PBE0-D3(BJ) run on gas-phase reaction AlH2(NiPr2) → AlH + HNiPr2 (remark: not checked against measurements) finished: one-step enthalpic barrier at 298 K = 257.8 kJ mol⁻¹, entropy change from reactants to transition state at 298 K and 1 bar, one step = 0 J/(mol K)
PBE0-D3(BJ)//ωB97X-D3(BJ) run on gas-phase reaction Hf(CH3O)3Cp + SiH(OSiH3)3 → Hf(Si(OSiH3)3)(CH3O)2Cp + CH3OH, second reactant: a molecular model of a hydride; surface modeled: silica (remark: not checked against measurements) finished: enthalpy barrier at 298 K with respect to the free reactants on the singlet potential energy surface = 132.9 kJ mol⁻¹
CCSD(T)//PBE0-D3(BJ) run on gas-phase reaction Al(NEtMe)3 + NH3 → Al(NH2)(NEtMe)2 + HNEtMe (remark: not checked against measurements; the saddle lies below the separated products; the reactants first form a complex; the barrier from the reactants' complex may be much higher) finished: one-step enthalpic barrier at 298 K, measured from the isolated reactants = -28.3 kJ mol⁻¹
r2SCAN-D4//ωB97X-D3(BJ) run on the gas-phase protolysis Rh(acac)(cod) + HCOOH → Rh(HCOO)(cod) + Hacac, Hacac: acetylacetone (enol), acac: acetylacetonate, cod: 1,5-cyclooctadiene (remark: the same calculation in ωB97M-V missed its lab check on activation energies; the saddle lies below the separated products) finished: enthalpy barrier at 298 K with respect to the free reactants on the singlet potential energy surface = -23.1 kJ mol⁻¹
ωB97M-V//ωB97X-D3(BJ) run on the gas-phase abstraction Pt(CH3)2(cod) + H → Pt(CH2)(CH3)(cod) + H2, cod: 1,5-cyclooctadiene (remark: this method missed its lab check on activation energies) finished: enthalpy of the doublet transition state relative to the separated reactants at 298 K = 22.3 kJ mol⁻¹
r2SCAN-D4//PBE0-D3(BJ) run on the gas-phase reaction WOF4 + SiH4 → W(O)HF3 + SiH3F (remark: not checked against measurements) finished: one-step enthalpic barrier at 298 K, measured from the isolated reactants = 94.8 kJ mol⁻¹
ωB97M-V//ωB97X-D3(BJ) run on MoO₂Cl₂ + Al(CH₃)₃ → MoO₂(CH₃)Cl + Al(CH₃)₂Cl (gas-phase ligand exchange) (remark: not checked against measurements) finished: enthalpy barrier at 298 K with respect to the free reactants on the singlet potential energy surface = -34.8 kJ mol⁻¹
PW6B95-D3(BJ)//ωB97X-D3(BJ) run on gas-phase reaction WF6 + SiH(OSiH3)3 → WHF5 + SiF(OSiH3)3, second reactant: a molecular model of a hydride; surface modeled: silica (remark: not checked against measurements) finished: enthalpy barrier at 298 K with respect to the free reactants on the singlet potential energy surface = 85.0 kJ mol⁻¹
ωB97M-V run on gas-phase reaction NbI5 + NH3 → NbI4(NH2) + HI (remark: not checked against measurements; the barrier from the reactants' complex may be much higher) finished: one-step enthalpic barrier at 298 K, measured from the isolated reactants = 36.9 kJ mol⁻¹, ΔG‡ (298 K, 1 bar), one step, relative to separated reactants = 82 kJ mol⁻¹, ΔG‡ (500 K, 1 bar), one step, relative to separated reactants = 114 kJ mol⁻¹, ΔG‡ (700 K, 1 bar), one step, relative to separated reactants = 145 kJ mol⁻¹, ΔS^‡ of the elementary step at 298 K and 1 bar, vs. separated reactants = -151 J/(mol K)
CCSD(T)//ωB97X-D3(BJ) run on abstraction reaction NbCl₅ + CH₃ → NbCl₄ + CH₃Cl in the gas phase (remark: the same calculation in ωB97M-V missed its lab check on activation energies; its basis overbinds saddles with such heavy atoms, so the barrier is probably too low) finished: enthalpy of the doublet transition state relative to the separated reactants at 298 K = 24.2 kJ mol⁻¹
r2SCAN-D4//ωB97X-D3(BJ) run on gas-phase reaction SiCl(CH3)3 + cyclo[NHSiH2NHSiH2] → Si(CH3)3(cyclo[NSiH2NHSiH2]) + HCl, second reactant: a molecular model of a silazane ring of two Si; surface modeled: silicon nitride (remark: not checked against measurements; a structure keeps a stray imaginary mode) finished: enthalpy barrier at 298 K with respect to the free reactants on the singlet potential energy surface = 107.5 kJ mol⁻¹
PBE0-D3(BJ)//ωB97X-D3(BJ) run on SiHCl₃ + SiH(CH₃)₃ → SiH₂Cl₂ + SiCl(CH₃)₃ (gas-phase ligand exchange) (remark: not checked against measurements) finished: enthalpy barrier at 298 K with respect to the free reactants on the singlet potential energy surface = 141.9 kJ mol⁻¹
r2SCAN-D4//ωB97X-D3(BJ) run on the gas-phase protolysis Ru(C2H5)Cp(CO)2 + H2O2 → Ru(OOH)Cp(CO)2 + C2H6 (remark: the same calculation in ωB97M-V missed its lab check on activation energies) finished: enthalpy barrier at 298 K with respect to the free reactants on the singlet potential energy surface = 161.8 kJ mol⁻¹
ωB97M(2)//PBE0-D3(BJ) run on gas-phase reaction InH2(NEtMe) → InH + HNEtMe (remark: not checked against measurements) finished: one-step enthalpic barrier at 298 K = 199.1 kJ mol⁻¹
PW6B95-D3(BJ)//ωB97X-D3(BJ) run on SiF₄ + HCl → SiClF₃ + HF (gas-phase protonolysis) (remark: the same calculation in ωB97M-V missed its lab check on activation energies) finished: enthalpy barrier at 298 K with respect to the free reactants on the singlet potential energy surface = 152.0 kJ mol⁻¹
r2SCAN-D4//ωB97X-D3(BJ) run on the gas-phase ligand exchange NbI5 + SiH3N(CH3)2 → Nb(N(CH3)2)I4 + SiH3I (remark: not checked against measurements) finished: enthalpy barrier at 298 K with respect to the free reactants on the singlet potential energy surface = 58.2 kJ mol⁻¹
ωB97M(2)//PBE0-D3(BJ) run on gas-phase reaction AsH2(NHMe) → AsH3 + HN=CH2 (remark: not checked against measurements) finished: one-step enthalpic barrier at 298 K = 279.4 kJ mol⁻¹
ωB97M-V//ωB97X-D3(BJ) run on gas-phase reaction MoOCl4 + Si(OH)(OSiH3)3 → MoO(OH)Cl3 + SiCl(OSiH3)3, second reactant: a molecular model of a lone silanol; surface modeled: silica (remark: not checked against measurements) finished: enthalpy barrier at 298 K with respect to the free reactants on the singlet potential energy surface = 47.8 kJ mol⁻¹
ωB97M(2)//PBE0-D3(BJ) run on the gas-phase reaction AlMeCl2 + H2O → AlCl2(OH) + CH4 (remark: not checked against measurements; the reactants first form a complex; the barrier from the reactants' complex may be much higher) finished: one-step enthalpic barrier at 298 K, measured from the isolated reactants = -5.0 kJ mol⁻¹
ωB97M-V//PBE0-D3(BJ) run on gas-phase reaction HfCp(NMe2)3 + H2O → Hf(NMe2)3(OH) + CpH (remark: not checked against measurements; the barrier from the reactants' complex may be much higher) finished: one-step enthalpic barrier at 298 K, measured from the isolated reactants = 71.7 kJ mol⁻¹, ΔG‡ (298 K, 1 bar), one step, relative to separated reactants = 117 kJ mol⁻¹, ΔG‡ (500 K, 1 bar), one step, relative to separated reactants = 149 kJ mol⁻¹, ΔG‡ (700 K, 1 bar), one step, relative to separated reactants = 180 kJ mol⁻¹
ωB97M-V//ωB97X-D3(BJ) run on gas-phase reaction CoCp(CO) + HOSiH2OSiH2OH → CoH(OSiH2OSiH2OH)Cp(CO), second reactant: a molecular model of a pair of neighbouring silanols; surface modeled: silica (remark: not checked against measurements; a proton relay through the neighboring OH wasn't searched, and can be far lower) finished: enthalpy barrier at 298 K with respect to the free reactants on the singlet potential energy surface = 80.4 kJ mol⁻¹
ωB97M(2)//ωB97M-V run on the gas-phase reaction Ru(CH2CHCH2)2(cod) → RuH(CH2CHCH2)(cod) + CH2CCH2, cod: 1,5-cyclooctadiene (remark: the same calculation in ωB97M-V missed its lab check on main-group barriers; the saddle lies below the separated products; a bond opens before this saddle, over an unknown barrier) finished: enthalpy barrier at 298 K for one step = 147.5 kJ mol⁻¹
ωB97M(2)//PBE0-D3(BJ) run on gas-phase reaction SiCl3N(CH3)2 → CH3NCH2 + SiHCl3 (remark: the same calculation in ωB97M-V missed its lab check on main-group barriers) finished: enthalpy barrier at 298 K for one step = 323.7 kJ mol⁻¹
ωB97M-V//PBE0-D3(BJ) run on gas-phase reaction InH2(SiMe3) → InH + SiHMe3 (remark: not checked against measurements) finished: one-step enthalpic barrier at 298 K = 126.7 kJ mol⁻¹, Δ‡G (one step, 298 K, 1 bar) = 134 kJ mol⁻¹, Δ‡G (one step, 500 K, 1 bar) = 139 kJ mol⁻¹, Δ‡G (one step, 700 K, 1 bar) = 145 kJ mol⁻¹
ωB97M-V//PBE0-D3(BJ) run on gas-phase reaction SiMe3(OtBu) → SiMe3(OH) + Me2C=CH2 (remark: not checked against measurements) finished: one-step enthalpic barrier at 298 K = 239.6 kJ mol⁻¹, Δ‡G (one step, 298 K, 1 bar) = 235 kJ mol⁻¹, Δ‡G (one step, 500 K, 1 bar) = 232 kJ mol⁻¹, Δ‡G (one step, 700 K, 1 bar) = 230 kJ mol⁻¹
r2SCAN-D4//ωB97X-D3(BJ) run on gas-phase conversion of Ga(CH₃)₃ to Ga(SiH₃)(CH₃)₂ via silylation by Si₂H₆ with release of SiH₃CH₃ (remark: not checked against measurements) finished: enthalpy barrier at 298 K with respect to the free reactants on the singlet potential energy surface = 117.4 kJ mol⁻¹
PBE0-D3(BJ)//ωB97X-D3(BJ) run on SiH(CH₃)₃ + CH₃OH → Si(CH₃)₃(OCH₃) + H₂ (gas-phase protonolysis) (remark: the same calculation in ωB97M-V missed its lab check on activation energies) finished: enthalpy barrier at 298 K with respect to the free reactants on the singlet potential energy surface = 132.9 kJ mol⁻¹
ωB97M-V//PBE0-D3(BJ) run on gas-phase reaction MgEt2 → MgHEt + C2H4 (remark: not checked against measurements) finished: one-step enthalpic barrier at 298 K = 136.5 kJ mol⁻¹, Δ‡G (one step, 298 K, 1 bar) = 140 kJ mol⁻¹, Δ‡G (one step, 500 K, 1 bar) = 142 kJ mol⁻¹, Δ‡G (one step, 700 K, 1 bar) = 144 kJ mol⁻¹
r2SCAN-D4//PBE0-D3(BJ) run on gas-phase reaction HfCl3(NiPr2) → HfCl3(NHiPr) + propene (remark: not checked against measurements) finished: one-step enthalpic barrier at 298 K = 251.4 kJ mol⁻¹
r2SCAN-D4//ωB97X-D3(BJ) run on the gas-phase protolysis TiI4 + CH3OH → Ti(CH3O)I3 + HI (remark: the same calculation in ωB97M-V missed its lab check on activation energies) finished: enthalpy barrier at 298 K with respect to the free reactants on the singlet potential energy surface = 13.7 kJ mol⁻¹
ωB97M-V//ωB97X-D3(BJ) run on InCl₃ + HCOOH → In(HCOO)Cl₂ + HCl (gas-phase protonolysis) (remark: this method missed its lab check on activation energies; the saddle lies below the separated products) finished: enthalpy barrier at 298 K with respect to the free reactants on the singlet potential energy surface = -9.1 kJ mol⁻¹
ωB97M-V//PBE0-D3(BJ) run on gas-phase reaction TiEtCl3 → TiHCl3 + C2H4 (remark: not checked against measurements; the saddle lies below the separated products) finished: one-step enthalpic barrier at 298 K = 138.6 kJ mol⁻¹, Δ‡G (one step, 298 K, 1 bar) = 142 kJ mol⁻¹, Δ‡G (one step, 500 K, 1 bar) = 143 kJ mol⁻¹, Δ‡G (one step, 700 K, 1 bar) = 145 kJ mol⁻¹